Computed values

According to r²SCAN with HSE06 band edges, an O-site vacancy (VO) in MoAl2O6 (#136) (Wyckoff 8j, x = 0.3, y = 0.3, z = 0.33) (remark: further charges may be stable) has a zero phonon line (hole capture at charge +1) of 1.77 eV, a relaxation energy (hole capture at charge +1) of 1.05 eV, a mean phonon energy (hole capture at charge +1) of 69 meV, a lower bound on the Huang Rhys factor (hole capture at charge +1) of 15.1, a classical barrier to nonradiative capture (hole capture at charge +1) of 0.12 eV and an emission peak if radiative (hole capture at charge +1) of 0.72 eV.